Calculated properties

monoclinic CrGa2InSe6 (C2/c) by DFT-r2SCAN => modulus of the gallium nuclear quadrupole coupling e²Qq/h 13.5 MHz, frequency of the uppermost Ga NQR line 7.55 MHz, electric field gradient V_zz at Cr -0.71 ×10²¹ V/m², η of the EFG at Cr 0.17, modulus of the chromium nuclear quadrupole coupling e²Qq/h 2.59 MHz, frequency of the uppermost Cr NQR line 1.30 MHz
rhombohedral SSc2Zr (R3m) by DFT-r2SCAN => modulus of the sulfur nuclear quadrupole coupling e²Qq/h 2.80 MHz, frequency of the uppermost S NQR line 1.40 MHz
hexagonal BSb3Zr5 (P6_3/mcm) by DFT-r2SCAN => modulus of the antimony nuclear quadrupole coupling e²Qq/h 172 MHz, frequency of the uppermost Sb NQR line 47.6 MHz
Sr(NH3)2Cl2 (C2/m) by r2SCAN+rVV10 => modulus of the nitrogen nuclear quadrupole coupling e²Qq/h 3.54 MHz, frequency of the uppermost N NQR line 2.69 MHz, electric field gradient V_zz at Cl -1.77 ×10²¹ V/m², η of the EFG at Cl 0.16, modulus of the chlorine nuclear quadrupole coupling e²Qq/h 3.50 MHz, frequency of the uppermost Cl NQR line 1.76 MHz
Zr2VPt9 (P4/mmm) by DFT-r2SCAN => modulus of the vanadium nuclear quadrupole coupling e²Qq/h 0.782 MHz, frequency of the uppermost V NQR line 0.168 MHz
monoclinic NbRuTa3 (C2/m) by DFT-r2SCAN => modulus of the ruthenium nuclear quadrupole coupling e²Qq/h 47.2 MHz, frequency of the uppermost Ru NQR line 14.2 MHz
tetragonal AsI2PZn4 (I-4) by r2SCAN+rVV10 => modulus of the arsenic nuclear quadrupole coupling e²Qq/h 8.00 MHz, frequency of the uppermost As NQR line 4.00 MHz, electric field gradient V_zz at P 0.36 ×10²¹ V/m², η of the EFG at P 0.00
tetragonal CrNi2Pt (P4/mmm) by DFT-r2SCAN => modulus of the nickel nuclear quadrupole coupling e²Qq/h 8.16 MHz, frequency of the uppermost Ni NQR line 4.41 MHz
Nb2Ni2Au (P4/mbm) by DFT-r2SCAN => modulus of the nickel nuclear quadrupole coupling e²Qq/h 11.1 MHz, frequency of the uppermost Ni NQR line 5.55 MHz
orthorhombic CuGdSSe2Sr (Cmcm) by DFT-r2SCAN => modulus of the gadolinium nuclear quadrupole coupling e²Qq/h 49.1 MHz, frequency of the uppermost Gd NQR line 28.0 MHz, electric field gradient V_zz at Cu -0.39 ×10²¹ V/m², η of the EFG at Cu 0.16, modulus of the copper nuclear quadrupole coupling e²Qq/h 2.05 MHz, frequency of the uppermost Cu NQR line 1.03 MHz
hexagonal BLaNi2 (P6_222) by DFT-r2SCAN => modulus of the nickel nuclear quadrupole coupling e²Qq/h 22.4 MHz, frequency of the uppermost Ni NQR line 11.8 MHz, electric field gradient V_zz at B -0.93 ×10²¹ V/m², η of the EFG at B 0.31, modulus of the boron nuclear quadrupole coupling e²Qq/h 0.911 MHz, frequency of the uppermost B NQR line 0.463 MHz
monoclinic CuF4Na (P2_1/c) by DFT-r2SCAN => modulus of the copper nuclear quadrupole coupling e²Qq/h 132 MHz, frequency of the uppermost Cu NQR line 66.0 MHz
SrMgNiZn2 (Imm2) by DFT-r2SCAN => modulus of the magnesium nuclear quadrupole coupling e²Qq/h 2.83 MHz, frequency of the uppermost Mg NQR line 0.770 MHz, electric field gradient V_zz at Ni 0.76 ×10²¹ V/m², η of the EFG at Ni 0.09, modulus of the nickel nuclear quadrupole coupling e²Qq/h 2.99 MHz, frequency of the uppermost Ni NQR line 1.50 MHz
monoclinic Ba2F6Zn (P2_1/c) by DFT-r2SCAN => modulus of the zinc nuclear quadrupole coupling e²Qq/h 8.38 MHz, frequency of the uppermost Zn NQR line 2.39 MHz
tetragonal CuKNa4O2S (P4/mmm) by DFT-r2SCAN => modulus of the sulfur nuclear quadrupole coupling e²Qq/h 6.66 MHz, frequency of the uppermost S NQR line 3.33 MHz
BaRu2Ge2 (I4/mmm) by DFT-r2SCAN => modulus of the ruthenium nuclear quadrupole coupling e²Qq/h 78.6 MHz, frequency of the uppermost Ru NQR line 23.6 MHz, electric field gradient V_zz at Ge 10.4 ×10²¹ V/m², η of the EFG at Ge 0.00, modulus of the germanium nuclear quadrupole coupling e²Qq/h 49.4 MHz, frequency of the uppermost Ge NQR line 8.24 MHz
tetragonal Ag3Ca2Sr (P4/mmm) by DFT-r2SCAN => modulus of the calcium nuclear quadrupole coupling e²Qq/h 0.838 MHz, frequency of the uppermost Ca NQR line 0.180 MHz
Zr6RuBi2 (P-62m) by DFT-r2SCAN => modulus of the bismuth nuclear quadrupole coupling e²Qq/h 13.0 MHz, frequency of the uppermost Bi NQR line 2.17 MHz
orthorhombic CoIrNiV (Pmmm) by DFT-r2SCAN => modulus of the cobalt nuclear quadrupole coupling e²Qq/h 21.0 MHz, frequency of the uppermost Co NQR line 4.43 MHz, electric field gradient V_zz at Ni 1.58 ×10²¹ V/m², η of the EFG at Ni 0.13, modulus of the nickel nuclear quadrupole coupling e²Qq/h 6.19 MHz, frequency of the uppermost Ni NQR line 3.10 MHz
tetragonal AsEu2OSbSr2 (I4mm) by r2SCAN+rVV10 => modulus of the antimony nuclear quadrupole coupling e²Qq/h 46.0 MHz, frequency of the uppermost Sb NQR line 13.8 MHz, electric field gradient V_zz at As -2.79 ×10²¹ V/m², η of the EFG at As 0.00, modulus of the arsenic nuclear quadrupole coupling e²Qq/h 21.0 MHz, frequency of the uppermost As NQR line 10.5 MHz
Ba6Os2ON6 (R-3) by DFT-r2SCAN => modulus of the oxygen nuclear quadrupole coupling e²Qq/h 0.212 MHz, frequency of the uppermost O NQR line 0.063 MHz, electric field gradient V_zz at N 3.84 ×10²¹ V/m², η of the EFG at N 0.39, modulus of the nitrogen nuclear quadrupole coupling e²Qq/h 1.90 MHz, frequency of the uppermost N NQR line 1.61 MHz
orthorhombic C7H6CuN4 (Cmcm) by r2SCAN+rVV10 => modulus of the nitrogen nuclear quadrupole coupling e²Qq/h 3.20 MHz, frequency of the uppermost N NQR line 2.64 MHz
Cs2NaAcCl6 (P21/c) by r2SCAN+rVV10 => modulus of the sodium nuclear quadrupole coupling e²Qq/h 0.130 MHz, frequency of the uppermost Na NQR line 0.070 MHz, electric field gradient V_zz at Ac 1.74 ×10²¹ V/m², η of the EFG at Ac 0.83
Gd3Ni6Si2 (Im-3m) by DFT-r2SCAN => modulus of the nickel nuclear quadrupole coupling e²Qq/h 6.92 MHz, frequency of the uppermost Ni NQR line 3.49 MHz, electric field gradient V_zz at Si -1.32 ×10²¹ V/m², η of the EFG at Si 0.00